compound  system  theory  remark  increase in I<sub>IR</sub> per cell, reported as one line of the same peak amplitude [km/mol]
otherwise H-covered Si(001)-2×1  gain peak (mostly the antisymmetric stretch of H bonded to Ge and Si) in the infrared difference spectrum (after less before, reacting groups only, field normal to the surface, 20 cm-1 line width) of the step Cl* + H* → HCl(g) (with both atoms from the first of two neighbouring top atoms that aren't dimerised (SiH-Cl and GeH-H); each site atom also has an outer H), 2.4 nm² cell  r2SCAN+rVV10  not checked against measurements; this method's intensities are noisy on Si and Ge, and weak ones by twofold or more; the product may have lower forms  7.4
α-cristobalite SiO2(101) with 4.9 single silanols per nm²  gain peak (mostly the scissor of CH2 bonded to C and Si) in the infrared difference spectrum (after less before, reacting groups only, field normal to the surface, 20 cm-1 line width) of the step O-H* + Si(nPr)Cl3 → O-Si(nPr)Cl2* + HCl, 1.6 nm² cell  r2SCAN+rVV10  not checked against measurements; the product may have lower forms  3.1